Q: What does MACE-MPA-0 (machine-learned potential) give for SnSiO$_{4}$ (C222$_{1}$)?
A: The energy of formation is -2.2 eV per atom.

Q: What does PBEsol give for Cl on the O site (ClO) in sinoite (disilicon dinitride oxide) (1 in 6)?
A: The net spin moment of the cell is 1 μB and the largest spin moment on one atom is 0.157 μB.

Q: What does r2SCAN give for a (010)-oriented Ga$_{4}$AsSb$_{3}$ surface (Cm) (8.5 Å film)?
A: The calculated band gap is 0.9 eV.
When bulk GaAs0.25Sb0.75 (alloy, F-43m) is measured, the band gap is 0.68 eV (polycrystal, 300 K, optical).

Task: estimate the PBE+D3(BJ) result for a (100)-oriented monoclinic gallium oxide surface (18.2 Å film).
Answer: ionization potential 7.1 eV

Task: estimate the LAK result for neutral antisite C on the Ge sublattice (CGe) (next to 3 C) in Ge$_{3}$C (R3m) (28-atom cell, Ge-rich) (remark: doubtful: it includes the strain energy of another functional's geometry).
Answer: defect formation energy 2.4 eV

Task: estimate the PBE+D3(BJ) result for a (11-20)-oriented AgCuBr$_{2}$ surface (R3m) (6.1 Å film).
Answer: calculated band gap 1.4 eV

Task: estimate the HSE06 result for a sheet of Sn2SSe3 (P-3m1) (1 layer).
Answer: ionization potential 6.6 eV

Q: What does PBE+D3(BJ) give for a nanosheet of Bi$_{4}$SeTe$_{5}$ (Pm) (2 layers)?
A: The mean distance to the nearest neighbour is 3.032 Å, the height between the outermost atoms is 17.69 Å and the mean spacing of the layers is 10.08 Å.